Calculated properties

## Fe2 Sc1 Zr1 [P4/mmm]
r²SCAN results
colour CIELAB (L*): 75
colour CIELAB (a*): -1
colour CIELAB (b*): 0.00
colour CIELAB (C*): 1